First-principles data

compound & space group & case & theory & remark & magnetic moment [μB/atom] \\
\hline
VS$_{2}$ & P$\bar{3}$m1, no. 164 & in the SeS$_{2}$ lattice & mTASK & - & 0.33 \\
Sn$_{2}$CoCu$_{4}$Ag & Pmm2, no. 25 & -2% equibiaxial strain in (010) & optPBE-vdW & doubtful & 0.10 \\
Na2Fe2OSe2 & I4/mmm & spins up-down-up-down & PBEsol & - & 0.00 \\
cubic PbVO3 & Pm-3m & - & PBEsol & - & 0.07 \\
Ir$_{3}$Fe & Pm$\bar{3}$m, no. 221 & - & MS2 & doubtful: the cell isn't fully relaxed & 0.79 \\
TiAl$_{2}$MnO$_{6}$ & R3, no. 146 & -1% equibiaxial strain in (0001) & LC-ωPBE & not the ground state & 0.50 \\
Mn8Co10NiPd & I4/mmm & - & LDA & - & 1.60 \\
Pt$_{6}$Ti$_{2}$B & Fm$\bar{3}$m, no. 225 & - & LDA & - & 0.26 \\